DFT results

We ran DFT (r2SCAN) on one H substituting for O in amorphous In-Ga-Zn oxide (In:Ga:Zn = 2:3:1) (charge state 0, H bonded to Ga (1.62 Å) and In (2.07 Å), closest O 2.35 Å away from H) (remark: a learned potential made the glass) and found that its net Bader charge of H is -0.49 e. When diffusion of interstitial H in hexagonal Os (P6₃/mmc, hexagonal) (rate-limiting transition state for 3D diffusion, H adjacent to 3 Os) is calculated with DFT (r2SCAN), the H Bader charge is -0.22 e and the H Bader volume is 2.3 Å3. When one H substituting for O in amorphous In-Ga-Zn oxide (In:Ga:Zn = 1:3:2) (charge state 0, H bonded to Zn (1.60 Å) and Ga (1.95 Å), closest O 2.46 Å away from H) is calculated with DFT (r2SCAN) (remark: a learned potential made the glass), the net Bader charge of H is -0.46 e. When H_i defect in amorphous In-Zn oxide, cation ratio In:Zn = 1:1 (H bound to a pair of Zn atoms at distances of 1.74 and 1.76 Å, q = 0, no O closer to H than the one at 2.30 Å) is calculated with DFT (r2SCAN) (remark: a learned potential made the glass), the net Bader charge of H is -0.22 e. When hydrogen trapped by the carbon vacancy in cubic HfC (Fm3̄m, cubic) (H coordinated by 6 Hf) is calculated with DFT (r2SCAN), the H Bader charge is -0.73 e and the H Bader volume is 8.2 Å3. When interstitial hydrogen in amorphous indium gallium zinc oxide (In:Ga:Zn = 5:1:6) (H bound to a pair of Zn atoms at distances of 1.63 and 1.76 Å, q = 0, no O closer to H than the one at 2.37 Å) is calculated with DFT (r2SCAN) (remark: a learned potential made the glass), the net Bader charge of H is -0.30 e. We ran DFT (r2SCAN) on an interstitial H atom (Hᵢ) in hexagonal VSi₂ (P6₂22, hexagonal) (alternative low-energy interstitial position, H with 2 V and 2 Si neighbours, 1.62 Å from the nearest Si site of the perfect lattice) and found that its H Bader charge is -0.71 e and its H Bader volume is 3.9 Å3. When H_i in low-density a-InGaZnO₄ (ρ = 4.75 g/cm³) (H bound to a pair of Zn atoms at distances of 1.76 and 1.78 Å, q = 0, no O closer to H than the one at 2.26 Å) is calculated with DFT (r2SCAN) (remark: a learned potential made the glass), the net Bader charge of H is -0.20 e.